First-principles data

substitutional Re on the In site in freestanding InSe monolayer | hybrid DFT (HSE06) (remark: a hybrid suits the metal reservoir poorly; not checked against measurements) | E_f^0 (hcp Re and solid In references) 3.92 eV
N-Ga2Al dangling bond near the polar Al0.25Ga0.75N/Si3N4 interfaces, 0.8 Å into the Al0.25Ga0.75N from interface 2, the N face, (000-1), of Al0.25Ga0.75N against Si3N4, total charge 0, reaction: N-H → bare N + H on a nearby anion | DFT (r2SCAN) (remark: one path at one site in one model; only H's modes are counted; not checked against measurements) | zero-point vibrational energy (ZPVE) correction to the forward barrier height, with H -0.157 eV | forward-barrier shift from zero-point motion with deuterium -0.111 eV | ZPVE correction to the reverse reaction barrier with H -0.157 eV | change in reverse barrier height due to zero-point energy, D case -0.111 eV | zero-point energy contribution to ΔE of reaction, with hydrogen 0.000 eV | difference in zero-point energy between products and reactants, with deuterium 0.000 eV
a Ge dangling bond (backed by three Si) near the interface of SiO2 on relaxed Si0.75Ge0.25(001), 0.5 Å into the Si0.75Ge0.25 from interface 2, total charge 0, reaction: Ge• + HF → Ge-F + H | LC-ωPBE + transition-state theory with a kT/h prefactor (remark: one path at one site in one model; the released atom ends up bonded, not free; not checked against measurements) | common logarithm of the forward rate coefficient in s⁻¹, with zero-point correction, at 125 °C -3.8 | common logarithm of the forward rate coefficient in s⁻¹, with zero-point correction, at 400 °C 3.2
amorphous SiO2 capped with amorphous HfO2, Hf atom (bonded to 8 O at 2.03 to 2.80 Å; bonded to the added O; 2.1 Å into the amorphous HfO2 from the interface) at interstitial O (charge -2; 2.8 Å into the amorphous HfO2 from the interface) in a stack | HSE06 ΔSCF (remark: atoms' shifts narrowly missed their lab check; one small model of the interface; includes a wider rearrangement of the stack; atoms move off their sites; the frozen core made Hf's shifts 21% too large in test molecules) | ΔEB(Hf 4f) relative to the same atom in the defect-free system -0.89 eV
zinc-blende SiGe, H_i-V_Si associate, an ordered alloy, net spin 1 μB at charge 0 and 2 μB at charge -1 | hybrid DFT (HSE06) (remark: the spin is unsure; such values missed their lab check) | free-to-bound emission linewidth at 0 K (electron capture in charge state 0) 0.09 eV | PL band width W(0 K) for hole capture by the -1 state 0.07 eV
monoclinic HfO2 (P21/c, no. 14), V_O-S_O associate, charge +1, spin 1/2, on the O site with 3 Hf at a mean 2.08 Å and the O site with 3 Hf at a mean 2.08 Å, about C1 symmetry, nucleus: Hf with 6 O at 2.03 to 2.28 Å and 1 S at 2.50 Å, 5.95 Å from the atom with the most spin | PBEsol on HSE06 geometries | local spin population from Voronoi analysis 0.025 electrons
fluorine substituting for oxygen in amorphous indium gallium zinc oxide (In:Ga:Zn = 4:1:1), at an O site originally bonded to In at 2.12 Å, In at 2.15 Å, In at 2.17 Å, In at 2.20 Å | HSE06 (relaxed in HSE06) (remark: a learned potential made the glass; not checked against measurements; one site in one model) | Fermi level, counted upwards from the conduction band minimum, at which the ion takes two electrons and parts into a neutral O vacancy and a distant ion (charge +1) 0.86 eV
amorphous In-Ga-Zn oxide (In:Ga:Zn = 2:1:2), O atom (neighbours Zn at 2.01 Å (which has 4 O), In at 2.10 Å (4 O), In at 2.23 Å (5 O), In at 2.28 Å (6 O)), defect-free, quenched sample 6 | LAK ΔSCF on r2SCAN geometries (remark: not checked against measurements; a learned potential made the glass) | O 1s binding energy relative to the average for oxygen in the defect-free film 0.23 eV
a single Al adatom on Cu(110) under 3% of biaxial tension | transition-state theory on r2SCAN+rVV10 (remark: not checked against measurements; the adatom is metastable, as it's lower once it enters or rearranges the surface; only a scale, as the barrier is under 3 kT) | site-to-site jump frequency per path along the easiest direction at 400 °C 2e+11 s⁻¹
reaction Ti(CH2)(CH3)Cp2* → Ti(CH3)Cp2* + CH2* on N/Ti-terminated TiN(100) | r2SCAN+rVV10//rev-vdW-DF2 (remark: this method puts whole depositions too far uphill) | reaction energy for separately adsorbed reactants and products 0.19 eV
reaction ScCp2Cl* → ScCpCl* + (Cp)* on Al/Sc-terminated Al3Sc(111) precovered with 15.3 Al per nm², 2.03 nm² cell | harmonic transition-state theory on r2SCAN+rVV10//rev-vdW-DF2 (remark: the same calculation in rev-vdW-DF2 missed its lab check on clean surfaces' barriers; the surface itself rearranges; the layer rearranges into a higher form than its reference, and a lower one may exist; only an estimate, as no saddle converged; may be too fast, as any rise to the separated fragments isn't counted; DFT didn't follow the whole path) | log10(k1/s⁻¹), forward step, T = 200 °C 0.6 | log10(k1/s⁻¹), forward step, T = 300 °C 2.8 | log10(k1/s⁻¹), forward step, T = 400 °C 4.3 | log10 of the reaction probability per incident gas molecule at 300 °C -1.6
cyclo-CH(SiI)CHCHCHCH adsorbed on the Si/Ti-terminated Ti5Si3(0001) surface | r2SCAN+rVV10//rev-vdW-DF2 (remark: the same calculation in rev-vdW-DF2 missed its lab check; run without spin, with rev-vdW-DF2's change with spin added; the program warned about an electronic state; some starts fell apart, so it may be short-lived) | E_f (vs. HI(g), SiH4(g), CH4(g), H2(g)) 3.31 eV